| crystal | space group | case | functional | remark | result | measured |
|---|---|---|---|---|---|---|
| β-Si3N4 | P63/m | C on Si's site next to interstitial H, net spin 1 μB at charge 0 and 0 μB at charge -1, in a metastable form at charge -1 | HISS | one charge is never the lowest (negative U); it has rearranged away from the named sites; this method missed its lab check | (0/−1) charge transition level above the VBM 4.76 eV; (0/−1) charge transition level below the CBM 1.86 eV | - |
| rutile SnO2 | - | N_{O}–F_{O}, in its lowest form at each charge | r2SCAN | not checked against measurements | (+1/0) charge transition level above the VBM 1.08 eV; d(ET − EV)/dp, +1/0 level 0 meV/GPa; ∂(E_CBM − ε(+1/0))/∂P 53 meV/GPa | - |
| α-Al2O3 | R-3c | Cr on Al's site, net spin 4 μB at charge -1 and 5 μB at charge -2 | r2SCAN | this method missed its lab check | (−1/−2) charge transition level above the VBM 6.94 eV; (−1/−2) charge transition level below the CBM 0.21 eV | - |
| 4H-SiC | - | point defect Cl_{C}, on the 2b site with 4 Si neighbours at a mean 1.88 Å | DD-RSH-CAM | - | (+3/+2) charge transition level above the VBM 1.91 eV; (+3/+2) charge transition level below the CBM 1.43 eV; (0/−1) charge transition level above the VBM 2.94 eV; (0/−1) charge transition level below the CBM 0.40 eV | - |
| t-ZrO2 | - | point defect As_{O} | DD-RSH-CAM | an unsure finite-size correction; this method missed its lab check | (+7/+1) charge transition level above the VBM 3.97 eV; (+7/+1) charge transition level below the CBM 2.69 eV | - |
| interstitial Fe inside the layer in free-standing monolayer 2H-WSe2 | - | - | HSE06 | the same atoms are lower as another defect; such values missed their lab check | (+2/+1) charge transition level above the VBM -0.45 eV; (+2/+1) charge transition level below the CBM 2.53 eV; (+2/+1) charge transition level relative to the vacuum level -5.93 eV; (+1/0) charge transition level above the VBM 0.64 eV; (+1/0) charge transition level below the CBM 1.43 eV; (+1/0) charge transition level relative to the vacuum level -4.83 eV | - |
| InP | - | point defect Mn_{In} | HSE06 | may be too deep; less sure for a partly filled d or f shell; this method missed its lab check | (0/−1) charge transition level above the VBM 0.23 eV; (0/−1) charge transition level below the CBM 1.19 eV | InP (F-43m): defect level above the valence band = 0.22 eV (for Mn, acceptor (-/0), substitutional on cation site), defect level above the valence band = 230 meV (for Mn, acceptor) |
| an adatom of Al on free-standing monolayer 2H-MoSe2 | - | - | dielectric-dependent range-separated hybrid r²SCAN | depends on the cell's size; such values missed their lab check | (+1/0) charge transition level above the VBM 1.65 eV; (+1/0) charge transition level below the CBM 0.79 eV; (+1/0) charge transition level relative to the vacuum level -4.34 eV | - |
| GaN | - | point defect Mn_{Ga}, in its lowest form at each charge | HSE06 | not checked against measurements | (+1/0) charge transition level above the VBM 0.89 eV; d(ET − EV)/dp, +1/0 level 10 meV/GPa; ∂(E_CBM − ε(+1/0))/∂P 28 meV/GPa | - |
| c-BN | - | point defect H_{i}, in its lowest form at each charge | DD-r²SCAN | not checked against measurements | (+1/0) charge transition level above the VBM 4.35 eV; d(ET − EV)/dp, +1/0 level 7 meV/GPa; ∂(E_CBM − ε(+1/0))/∂P -3 meV/GPa | - |
| MgO | - | Va_{Mg}–Na_{Mg}, in its lowest form at each charge | r2SCAN | one charge would lose its carrier to a band; not checked against measurements | (+1/0) charge transition level above the VBM -0.09 eV; d(ET − EV)/dp, +1/0 level -2 meV/GPa; ∂(E_CBM − ε(+1/0))/∂P 64 meV/GPa | - |
| a vacancy on an inner site of N in free-standing monolayer MoSi2N4 | - | - | HSE06 | such values missed their lab check | (+1/0) charge transition level above the VBM 0.85 eV; (+1/0) charge transition level below the CBM 1.44 eV; (+1/0) charge transition level relative to the vacuum level -4.95 eV; (0/−1) charge transition level above the VBM 1.65 eV; (0/−1) charge transition level below the CBM 0.63 eV; (0/-1) charge transition level relative to the vacuum level -4.14 eV | - |